Computed values

cubic ruthenium aluminide (space group No. 221), randomly distributed Sb_Al substitutional defects, 6.1 per 100 lattice sites, or 12% of the Al sites by PBEsol => root-mean-square displacement of the atoms from their lattice sites 0.05 Å, largest principal strain against the perfect crystal at equal volume (in any cell, uncertain by up to 2 points) 0.2 %